Calculated properties

A surface Cu atom (bonded to 9 Cu, and to W of the adsorbate; 0.3 Å below the adsorbate-free surface's top heavy atom) beside the adsorbed product of the step WCl5 → WCl4* + Cl* on bare Cu(111) (coverage 1.14 per nm²) was studied in r2SCAN+rVV10 (remark: may be in another magnetic state; the product may have lower forms), where its shortest bond length Cu-Cu equals 2.34 Å, its longest bond length Cu-Cu equals 2.57 Å and its bond length Cu-W (to the adsorbate) equals 2.31 Å.